Calculated properties

Q: What does DFT (r2SCAN) give for rhombohedral YRu₂RhGa₄ in R3̄m, No. 166?
A: The free-carrier plasma energy without interband screening is 3.91 eV, the minimum unscreened plasma energy over polarizations is 1.70 eV, the lowest plasmon excitation energy is 17.81 eV, the solar absorptance of an opaque sample is 44 %, the visible light transmission (VLT) through a 10 nm film is 24 % and the width of the hyperbolic region is 0.07 eV.

Task: estimate the DFT (r2SCAN) result for tetragonal MgZrGa₂ in P4/mmm, No. 123.
Answer: elastic shear modulus 66.2 GPa, E-modulus 160 GPa, Poisson's ratio (μ) 0.21, theoretical density 5.93 g cm⁻³, bulk modulus 92.3 GPa and universal anisotropy 0.04

Task: estimate the DFT (r2SCAN) result for orthorhombic Ba₂Pd₆BiP in Pmmn, No. 59.
Answer: enthalpy of formation -0.68 eV atom⁻¹

Task: estimate the DFT (r2SCAN) result for ScHf2Zr7 in Immm.
Answer: mean net atomic charge of Sc from Bader analysis 1.16 e, mean net atomic charge of Hf from Bader analysis -0.84 e and mean net atomic charge of Zr from Bader analysis 0.08 e

Task: estimate the DFT (r2SCAN) result for hexagonal NdZn₅ in P6/mmm, No. 191.
Answer: imaginary dielectric function ε_2 (interband only) at 0.5 eV 54, imaginary dielectric function ε_2 (interband only) at 0.75 eV 28, imaginary dielectric function ε_2 (interband only) at 1 eV 27, imaginary dielectric function ε_2 (interband only) at 1.25 eV 27, imaginary dielectric function ε_2 (interband only) at 1.5 eV 21 and imaginary dielectric function ε_2 (interband only) at 2 eV 24

Task: estimate the DFT (r2SCAN) result for hexagonal Lu₈Te in P6̄2m, No. 189.
Answer: n(Te 5p) per atom summed over filled states 4.4 and mean energy of the filled tellurium 5p states measured from the Fermi level -4.42 eV

Q: What does r2SCAN shifted to the HSE06 gap give for triclinic BaLa₇Mg₅Nb₃O₂₄ in P1, No. 1?
A: The energy at which direct absorption first reaches 1 per micrometre is 4.91 eV, the calculated absorption onset relative to the band gap is 0.20 eV, the energy at which direct absorption first reaches 10 per micrometre is 5.34 eV, the coefficient of direct absorption for 589 nm light is 0.00 per μm and the maximum theoretical PV efficiency for a 0.5-micrometer-thick absorber (direct absorption only) is 0.0 %.

Task: estimate the DFT (r2SCAN) result for tetragonal Sr₂Pt₃AlSi₄ in P4̄m2, No. 115.
Answer: nearest-neighbour Pt–Si distance 2.44 Å, nearest-neighbour Al–Si distance 2.57 Å and nearest-neighbour Sr–Si distance 3.21 Å

Task: estimate the hybrid DFT (HSE06) result for monoclinic AgHgSbSe₂ in P2₁/m, No. 11.
Answer: calculated energy band gap 0.42 eV

Task: estimate the r2SCAN+U+rVV10 result for V3SCl7 in Cm.
Answer: n(V 3d) per atom summed over filled states 3.4, occupied V 3d band center relative to the valence band maximum -1.99 eV, n(S 3p) per atom summed over filled states 4.6, occupied S 3p band center relative to the valence band maximum -2.01 eV, n(Cl 3p) per atom summed over filled states 5.4 and occupied Cl 3p band center relative to the valence band maximum -3.08 eV

Task: estimate the DFT (r2SCAN) result for orthorhombic Cu₂AuSn in Ama2, No. 40.
Answer: V/N 16.0 Å^3/atom

Q: What does DFT (r2SCAN) give for LaAl3Ge3 in R-3?
A: The color coordinate L* is 74, the a* is 2, the CIELAB b* is -6 and the C* (CIELAB color) is 6.